Calculated properties

Ca6As2PCl3 (C2/m) by r2SCAN+rVV10 => electron density-of-states effective mass 1.2 m_0, conduction band effective density of states Nc at 300 K 3.1e+19 cm^-3, energy of the next conduction band above the lowest one 0.50 eV, hole effective mass 1.8 m_0, hole density-of-states effective mass 2.6 m_0, valence band effective density of states Nv at 300 K 1.1e+20 cm^-3
intermetallic La4Ag3Zn (Pmm2) by r²SCAN => logarithmic volume derivative of the magnetic moment 0.34, inverse volume compressibility 47.8 GPa
KBePuSe3 (P21/m) by r2SCAN+rVV10 => formation enthalpy -1.46 eV per atom
hafnium tantalum nitride HfTa2N4 (Cmcm) by r²SCAN => volume-specific absorption cross-section σ_abs/V of a small sphere in H₂O (400–700 nm) 15 μm²/μm³, volume-specific absorption cross-section σ_abs/V of a small sphere in H₂O (700–1350 nm) 9.5 μm²/μm³